alpha-Si3N4, +1.5% uniaxial strain along [1-100] / DFT-PBEsol / average transverse strain: -0.364 %
InGa6Sb7 (R3m, rhombohedral), -1% uniaxial strain along [11-20] / DFT-PBE / average transverse strain: 0.251 %
YSc2N3 (P-3m1), +0.8% uniaxial strain along [1-100] / DFT-PBE / average transverse strain: -0.157 %
Hf3NbFe8 (P3m1, trigonal), -1.6% uniaxial strain along [0001] / DFT-PBE / average transverse strain: 0.449 %
Ba2Fe2OS2F2 (I4/mmm, tetragonal), -3.6% uniaxial strain along [001] / DFT-PBEsol / average transverse strain: 0.881 %
Hg2STe (P-4m2, tetragonal), +1% uniaxial strain along [001] / DFT-PBEsol / average transverse strain: -0.413 %
Sr2Hg4CdIn (R-3m, rhombohedral), +1.6% uniaxial strain along [1-100] / DFT-PBEsol / average transverse strain: -0.573 %
NiSi3P4 (I-42m, tetragonal), +4.5% uniaxial strain along [110] / DFT (LDA) / average transverse strain: -1.200 %